Within HSE06, KHS (P21/m) (+2.4% biaxial strain in the (001) plane) is found to have a computed smallest direct gap of 4.270 eV.
Within EV93, MgSrNF (R3m) is found to have a computed smallest direct gap of 1.735 eV.
LaCuSnS3 (P21/m) (+1% biaxial strain in the (001) plane) was studied in HSE06, where its computed smallest direct gap equals 2.279 eV.
Within r2SCANh, SnGe2N4 (Imma) ((010) in-plane biaxial strain of +0.5%) is found to have a computed smallest direct gap of 1.876 eV.